WC run on Y3ScS8 in P1, #1 (remark: doubtful: it includes the strain energy of another functional's geometry) finished: E_mix (ref. YS2 and ScS2, both C2/m) = 10.38 meV per atom
r²SCAN+D3(BJ) run on YScS4 in P-1, #2 (remark: doubtful: it includes the strain energy of another functional's geometry) finished: E_mix (ref. YS2 and ScS2, both C2/m) = 14.66 meV per atom